Calculated properties

compound & case & theory & remark & result \\
\hline
clean Si-Co-Si trilayer-terminated CoSi$_{2}$(111) & surface Si atom (bonded to 3 Co and 3 Si, and to O of the adsorbate; 0.1 Å below the adsorbate-free surface's top heavy atom) beside intact adsorbed iPrOH, surface concentration Γ = 0.91 nm⁻² & RPBE ΔSCF on r²SCAN+rVV10 geometries & its lab check passed, but had no case like this & Si 2p3/2 BE (vs. E$_{F}$, one-point calibration to experiment) 99.74 eV; Si 2p3/2 binding energy shift relative to the substrate peak 0.25 eV \\
surface-hydroxylated m-HfO$_{2}$($\bar{1}$11) (2.3 OH_t and 2.3 OH_br per nm²) & O atom (bonded to C, and to Hf of the surface; accepting an H bond from O) of intact adsorbed acetylacetone (enol), surface concentration Γ = 0.76 nm⁻² & r²SCAN ΔSCF on r²SCAN+rVV10 geometries & its lab check passed, but had no case like this; at best metastable, as a reacted form is lower; a bond of the surface opens & BE(O 1s) relative to E$_{vac}$ of the surface prior to adsorption (single-line experimental calibration) 536.15 eV; O 1s binding energy shift relative to the substrate peak 0.94 eV; initial-state contribution to the O 1s core-level shift relative to the substrate peak 0.21 eV; final-state contribution to the O 1s core-level shift relative to the substrate peak 0.73 eV \\
Cl-loss channel forming SnCl$_{2}$(NC$_{4}$H$_{8}$)⁻ in DEA to gaseous SnCl$_{3}$(NC$_{4}$H$_{8}$) & ligand: pyrrolidino & r²SCAN-D4//ωB97X-D3(BJ) & not checked against measurements & thermodynamic threshold energy at 0 K 0.20 eV \\
P42/nmc tetragonal ZrO$_{2}$, Sc on 6.25% of cation sites, compensating O vacancies on 1.56% of O sites & lattice-matched to the polar phase's (111) plane under 0% biaxial strain, own minimum-energy orientation, cation disorder from a single Zr$_{30}$Sc$_{2}$O$_{63}$ SQS & r²SCAN+rVV10 & not checked against measurements & ⟨ε$_{∞}$⟩ 5.06 \\